[RPBE//r²SCAN+rVV10] clean (0001) surface of ruthenium, reaction SiMe3(NEt2) → SiMe3* + NEt2* (SiMe3(NEt2) = (diethylamino)trimethylsilane), lateral cell area: 1.01 nm² (remark: not checked against measurements): E(adsorbed products) − E(separated reactants) = 0.63 eV
[optB88-vdW//rev-vdW-DF2] decomposition of chemisorbed or physisorbed Al(C2H5)I2 to surface-bound Al(C2H5)I and I on Al/Sc-terminated Al3Sc(111) (remark: this method puts whole depositions too far uphill): ΔE_rxn (species adsorbed separately) = -0.05 eV